Calculated properties

Formula	Space group	System	Method	Remark	Result
pristine Co(0001) surface	-	reaction WCl5 → WCl4* + Cl* (dissociative adsorption), 0.84 nm² cell	r²SCAN+rVV10	this method missed its lab check on barriers	relative energy of the transition state (zero = separated reactants) -4.03 eV
AlP (F-43m) with O on 1.56% of the P sites (3.8×10²⁰ cm⁻³)	-	periodic array of neutral dopants, at the undoped r2SCAN lattice, site symmetry 3m, no spin-orbit coupling	r2SCAN	not checked against measurements	magnetic moment per dopant atom 1 μ_B; local magnetic moment of O 0.06 μ_B; magnetic moment on the atoms neighboring O 0.17 μ_B
H_i near a-SiO2 on β-Ga2O3(-201)	-	1.5 Å into the amorphous SiO2 from interface 2, bonded to 1 O at charge +1, bonded to 1 Ga at charge -1	r2SCAN	one site in one model; the same calculation in HSE06 missed its lab check	ε(+1/-1) above the β-Ga2O3 valence band maximum 2.76 eV
the product complex of the gas-phase ligand exchange RhF6 + In(CH3)3 → Rh(CH3)F5 + In(CH3)2F	-	quartet	ωB97X-D3(BJ)	-	S_rel (298 K, 1 bar, separated reactants as zero) -113.4 J/(mol K); F···In separation in the shorter of the additional bonds joining the reactants 2.08 Å; Mayer bond order of the shorter additional F-In bond between the two reactants 0.40; d(F–In) of the longer extra bond linking the two reactants 2.26 Å; MBO(F–In) for the longer additional inter-reactant bond 0.20; sum of Hirshfeld atomic charges Σq over the fragment from reactant 1 -0.76 e
germanium-doped GaP (F-43m) with a dopant concentration of 7.7×10²⁰ atoms/cm³ (3.12% of the phosphorus replaced)	-	periodic array of neutral dopants, at the undoped r2SCAN lattice, no spin-orbit coupling	LAK on r²SCAN geometries	the same calculation in HSE06 missed its lab check	calculated doping-induced change in the separation of the host-like conduction and valence band edges -0.174 eV
reaction SiH3CH3* → SiH2CH3* + H* on Si-terminated PtSi(011) (axes b < a < c) precovered with 17.7 Pt per nm²	-	1.58 nm² cell	optB88-vdW//rev-vdW-DF2	the same calculation in rev-vdW-DF2 missed its lab check on clean surfaces' barriers; an adsorbed state may be short-lived; no saddle was found on the path	peak energy of the proposed pathway relative to the adsorbed products at infinite separation 0.95 eV
Ru at the Σ19 (331)[1-10] symmetric tilt grain boundary in fcc Cu	-	substituting for Cu, 3.59 solute atoms per nm²	PBEsol + Landauer transport	the same calculation in r2SCAN missed its lab check on pure metals' clean boundaries; may not be converged	increase in resistance-area product over the clean boundary 0.271 fΩ m²; area-normalized resistance 0.523 fΩ m²; mean electron reflection probability 37.7 %; Landauer conductance per unit cross-sectional area 0.7213 ×10¹⁵ S/m²
the first transition state in the aqueous oxidation of the Si-Si bond of Si(SiH3)F2-SiH3 (a cluster model of silicon) by H2O2	-	1 further explicit water, etchant at 1 mol/L, multistep oxidation; at this point: Si-O forms	ωB97M-V/SMD//B3LYP-D4	-	Si-Si WBO (bond to leaving group) 0.92; central Si atomic charge (IAO) 1.15 e; IAO atomic charge on the departing Si atom 0.33 e; Wiberg bond order of the Si–O bond being formed 0.39
the aqueous oxidation of the Si-Si bond of SiH-Si at a corner of a ten-atom cage cut from silicon and capped with H, as on a (111) face (a cluster model of silicon) by peracetic acid with HF	-	3 further explicit waters, etchant at 1 mol/L, its parts already together, multistep oxidation	PBE0-D3(BJ)/SMD//B3LYP-D4	this method missed its lab check; the change with temperature is unreliable	log10(k_Eyring/s⁻¹) per bond at 80 °C with 1 mol/L pre-associated etchant -4.4
MFM capacitor at V = 0 (film: Pca21 Hf0.5Zr0.5O2 (001), both electrodes: Ta (110))	-	8 cation planes thick, ordered alloy, bcc Ta strained to fit the film, abrupt single-domain model, polarization counted from cubic fluorite	TASK on r²SCAN+rVV10 geometries	the same calculation in r2SCAN+rVV10 missed its lab check; includes any change in the interface's bonding	switching-induced shift of the electron injection barrier (P away from minus toward the electrode) -0.63 eV
amorphous oxide with a metal composition of In:Ga:Zn = 1:1:4	-	Zn atom (bonded to 4 O; 3.32 Å from the defect) at interstitial H (charge -1; as H on metal; nearest metals Zn at 1.9 Å, In at 1.9 Å, Zn at 2.2 Å, Zn at 2.5 Å and Zn at 3.2 Å)	LAK on r²SCAN geometries	such values missed their lab check; a learned potential made the glass; usually not the lowest form at this charge; includes a lasting rearrangement of the glass	nuclear quadrupole coupling constant C_Q of ⁶⁷Zn 13.6 MHz
beta-gallium oxide	-	Se_O center, charge +1, spin 1/2, on the O site with 3 Ga at a mean 1.91 Å, about C1 symmetry, nucleus: O with 3 Ga at 1.85 to 1.93 Å, 3.26 Å from the atom with the most spin	r²SCAN on HSE06 geometries	this charge is never the stable one; in a test radical the isotropic part was over 25% off the all-electron value	isotropic ¹⁷O hyperfine constant A_iso -16.8 MHz; ¹⁷O dipolar hyperfine coupling T (A∥ = a_iso + 2T) -5.90 MHz
palladium silicide (Pd2Si)	P-62m, #189	Ti_Pd center, the lowest of the inequivalent sites	RPBE on r²SCAN geometries	not checked against measurements	heat of solution of titanium (references: bulk Ti and bulk Pd) 0.10 eV
an O vacancy with added H near the interface of amorphous Al2O3 on β-Ga2O3(-201)	-	3.1 Å into the amorphous Al2O3 from interface 1	HSE06	one site in one model; not checked against measurements	binding energy with respect to atomic H (positive = exothermic binding), q = +1 → +1 3.89 eV
gas-phase ion-pair formation e⁻ + Ti(OMe)3(OSiMe3) → Ti(OMe)2(OSiMe3)⁺ + OCH3⁻ + e⁻	-	-	PBE0-D3(BJ)//ωB97X-D3(BJ)	not checked against measurements	thermochemical reaction threshold ΔE(0 K) 9.06 eV
bare Ru(0001)	-	band of the C-O stretch of O bonded to C and Ru (the higher in wavenumber of 2 such; one mode per cell) at the reacting site before the step W(CO)5* → W(CO)4* + CO* (earlier: W(CO)6 dissociates at its bond to CO), 1.0 nm² cell	PBEsol	not checked against measurements	IR intensity per cell with the field normal to the surface 1.4 km/mol
Σ19 (32-50)[0001] symmetric tilt grain boundary in hcp Zr	-	-	PBEsol + Landauer transport	the same calculation in r2SCAN missed its lab check; a lower structure may exist; may depend on the cell's size; the boundary changed form in its last relaxation	area-normalized resistance 2.55 fΩ m²; mean electron reflection probability 56.8 %; Landauer conductance per unit cross-sectional area 0.2231 ×10¹⁵ S/m²
the gas-phase ligand exchange ScBr3 + In(CH3)3 → Sc(CH3)Br2 + In(CH3)2Br	-	-	PBE0-D3(BJ)//ωB97X-D3(BJ)	not checked against measurements	ΔHr(T = 298 K) 36.3 kJ/mol
the product complex of the gas-phase protolysis TaHF4 + H2 → TaH2F3 + HF	-	singlet	ωB97X-D3(BJ)	-	H-F bond distance (bond that forms during the reaction) 0.94 Å; Mayer bond order (MBO) of the H–F bond created during the reaction 0.92
hydroxylated (101) face of α-cristobalite SiO2 with 4.9 OH nm⁻² present as single silanols	-	band of the bend of CH bonded to two C and Ru (mixed with the C-C stretch of CH3 bonded to C; C-C stretch of CH2 bonded to C and Ru; the higher in wavenumber of 2 such; one mode per cell) at the reacting site after the step O-H* + Ru(EtCp)(dmpd) → O-Ru(dmpd)* + EtCpH (dmpd = 2,4-dimethylpentadienyl), 1.6 nm² cell	r²SCAN+rVV10	the product may have lower forms	proportion of the band due to the named motion 40 %
ditungsten carbide (W2C)	P-31m, #162	vacancy-assisted In migration, on W's site, paired with a vacancy of W	r2SCAN	-	net Bader charge of the In atom in the transition state 0.80 e; In magnetic moment at the saddle point 0.01 μ_B; transition-state relaxation volume 3.6 Å³; shortest In-C interatomic distance at the saddle point 2.17 Å; shortest In-W interatomic distance at the saddle point 2.74 Å
Ge(110), with one H on each top Ge atom	-	etch step (*Ge)(*GeH)2GeH + Br2(g) → (*Ge)(*GeH)GeHBr + *GeHBr (Br2 breaking the Ge-Ge chain bond), 1.36 nm² cell	RPBE//r²SCAN+rVV10	not checked against measurements	energy of the product state with respect to the non-interacting reactants -0.09 eV; ΔEr for the best of the sites examined (separated reactants to product) -0.49 eV
Si–H bond breaking in the silicon cluster model Si(SiH3)2(OH)–H by the F⁻ anion and NH4⁺ cation in aqueous solution	-	3 further explicit waters, etchant at 1 mol/L, its parts already together, associative path	r²SCAN-D4/SMD//B3LYP-D4	this method missed its lab check	ΔG of the reactant complex vs. separated reactants (25 °C) 11.7 kJ/mol; Gibbs free energy of the first transition state (Si-F bond formation) relative to the separated reactants at 25 °C 39.0 kJ/mol; ΔG(separated reactants → intermediate adduct) at 25 °C 34.5 kJ/mol; Gibbs free energy of TS2 (Si–H bond cleavage with H transfer) relative to the separated reactants at 25 °C 52.7 kJ/mol; Gibbs energy ΔG of the post-reactive complex relative to the reactants at infinite separation (25 °C) -55.2 kJ/mol
gas-phase reaction Ir(hfac)(CO)2 + HCOOH → Ir(HCOO)(CO)2 + Hhfac	-	Hhfac: hexafluoroacetylacetone (enol), hfac: hexafluoroacetylacetonate	r²SCAN-D4 on a saddle from the learned potential OrbMol-v2	not checked against measurements; DFT didn't confirm this saddle	saddle-point electronic energy on the singlet PES relative to the reactant asymptote 10.4 kJ/mol